DFT results

crystal  symmetry  theory  result
BaZnPb  P6$_3$/mmc  GGA-PBE  volumetric mass density 6.70 g/cm3; decomposition energy ΔE$_d$ (compound minus competing phases) 18 meV atom⁻¹; crystal binding energy relative to isolated atoms 2.40 eV/atom; N(E$_F$) 0.17 per eV per atom
KMn2O4  P21/m  GGA-PBE  magnetic moment 0.71 μ_B/atom
iron vanadate (FeVO$_4$)  Cmmm  r²SCAN+U  decomposition energy ΔE$_d$ (compound minus competing phases) 162 meV atom⁻¹
silver tetrafluoroaurate (AgAuF$_4$)  C2/m  HSE  calculated band gap 2.40 eV